formula, space group, case, functional, remark, defect formation energy [eV]
MgRuNiGa, F-43m, "neutral antisite Ni on the Mg sublattice, 32-atom cell, chemical potentials of the pure elements", mBEEF, doubtful: it includes the strain energy of another functional's geometry, 0.62
In5AlP6, C2, "neutral In vacancy defect (site 2 of 3), 36-atom cell, chemical potentials of the pure elements", DFT-LDA, doubtful: it includes the strain energy of another functional's geometry, 4.64
CaLa2Bi9, P4/mmm, "neutral B interstitial, 24-atom cell, chemical potentials of the pure elements", r2SCAN+D3(BJ), doubtful: it includes the strain energy of another functional's geometry, 2.33
SnGeSi2O8, P-4, "neutral antisite Sn on the Si sublattice, 24-atom cell, chemical potentials of the pure elements", HSE06 hybrid DFT, -, 5.07
Cu7Zn, Fm-3m, "neutral antisite Zn on the Cu sublattice (next to 10 Cu and 2 Zn), Cu-rich case, periodic cell with 32 atoms", r2SCAN+D3(BJ), -, 0.15
Cd3ZnSn2O8, Imm2, "neutral Zn-on-Cd antisite (6-fold site), 28-atom cell, from the pure elements", DFT (PBEsol), -, -0.75
Sr2Rh3PtGa4, P-4m2, "neutral Rh vacancy defect (5-fold site), 30-atom cell, chemical potentials of the pure elements", HSE06 hybrid DFT, doubtful: it includes the strain energy of another functional's geometry, 1.80
MgPt4PdSb, P4/mmm, "neutral antisite Sb on the Pd sublattice, 28-atom cell, chemical potentials of the pure elements", MS-PBEl, doubtful: it includes the strain energy of another functional's geometry, 0.14
TaNb2AsP2, Imm2, "neutral native As interstitial, 48-atom cell, chemical potentials of the pure elements", r2SCAN+SOC, doubtful: it includes the strain energy of another functional's geometry, 4.59
Zn7S5Te2, Cm, "neutral Zn-on-Te antisite (site 1 of 2), 28-atom cell, from the pure elements", r2SCAN-L, doubtful: it includes the strain energy of another functional's geometry, 3.28
Rb2OsF2Cl4, C2/m, "neutral Os-on-Rb antisite, 36-atom cell, from the pure elements", r2SCAN+D3(BJ)-ATM, doubtful: it includes the strain energy of another functional's geometry, 7.82
Ir4Co, C2/m, "neutral C interstitial, Co-rich case, periodic cell with 30 atoms", SevenNet-0 (machine-learned potential), -, 1.53